* AlCl2 adsorbate on the CoAl(110) slab with mixed Al–Co termination and a pre-existing P adlayer of 5.5 atoms/nm², 0.91 nm² cell: rev-vdW-DF2 (remark: the program warned about an electronic state) minimum adsorbate–surface Al–Co distance 2.47 angstrom, shortest Al_ads–Al_surf distance 2.83 angstrom, minimum adsorbate–surface Al–P distance 2.89 angstrom, longest aluminum-chlorine bond length in the adsorbate 2.17 angstrom